Calculated properties

| crystal | space group | system | functional | remark | result |
|---|---|---|---|---|---|
| monoclinic Ta₆Nb₂CN₃ | P2/m | - | r²SCAN | - | unit-cell parameter a 5.374 Å; b-axis lattice constant 3.106 Å; cell length c 9.742 Å |
| triclinic BaRh₂Si₉ | P1̄ | neutral rhodium-site vacancy (site 2 of 2), 48-site supercell | HSE | - | calculated energy separation between the highest filled and lowest empty states 0.000 eV |
| wurtzite-derived Mg₂PN₃ | - | lead substituting for phosphorus, 1 out of 8 | r²SCAN | - | substitution energy 8.2 eV |
| orthorhombic Rb₄Sr₈Bi₄O₁₉F | Fmmm | - | r²SCAN+D4 | doubtful: the moment doesn't fit the electron count, so bands are partly filled on this k-mesh | calculated widest band gap in the vicinity of the Fermi level 1.359 eV; calculated energy separation between the highest filled and lowest empty states 0.000 eV |
| Ruddlesden-Popper Ba2SnO4 | I4/mmm | Rh substituting for Sn, 1 in 5 | GGA-PBEsol | - | net spin magnetic moment per cell 1 μ_B; largest local spin magnetic moment μ_spin 0.512 μ_B |
| Ag2GeO3 | Cmc21 | (100) surface, 4.8 Å film | MS-PBEl | doubtful: it includes the strain energy of another functional's geometry | surface energy 0.1 J/m² |
| cubic TaMo₂ | Fd3̄m | - | OFR2 | doubtful: it includes the strain energy of another functional's geometry | formation enthalpy 0.1 eV atom⁻¹ |
| rhombohedral Zr₄Co₇Ge₃Si₃ | R3m | neutral cobalt-site vacancy (6-fold site), 34-site supercell | HSE | doubtful: the average over energy may be far from the value at the Fermi level itself, and can even change the other way | density of states N(E) averaged over approximately EF ± 0.4 eV 0.235 states/eV per atom |
| orthorhombic HfRhAl | Pnma | tin substituting for aluminum, 1 out of 8 | HSE | - | density of states N(E) averaged over approximately EF ± 0.4 eV 0.339 states/eV per atom |
| tetragonal TaPd(110) surface | P4/mmm | 9.8 Å thick | HISS | - | electron work function 4.2 eV |
| rhombohedral Mo₆Cr₇(101̄1) surface | R3̄m | 8.2 Å thick | GGA-PBEsol | - | density of states N(E) averaged over approximately EF ± 0.2 eV 1.196 states/eV per atom |
| trigonal CaRu₂O₆ | P3̄1m | neutral oxygen-site vacancy, relative to the pure elements, supercell of 27 atoms | BLYP | doubtful: it includes the strain energy of another functional's geometry | E_f 2.6 eV |
| tetragonal MnAu₄Ag(101) surface | P4/mmm | 6.3 Å thick | HSE | not the ground state | electron work function 4.7 eV |
| monoclinic Mg₂VBr₆ | C2/m | isolated sheet, 1-layer | DFT-LDA | - | ionization potential 4.6 eV |
| orthorhombic IrPTe(001) surface | Pbca | 6.1 Å thick | DFT-LDA | - | ionization potential 5.2 eV |
| orthorhombic Sc₆CoAg₂ | Amm2 | neutral silver-site vacancy, 27-site supercell | GGA-PBEsol | - | density of states N(E) averaged over approximately EF ± 0.4 eV 1.435 states/eV per atom |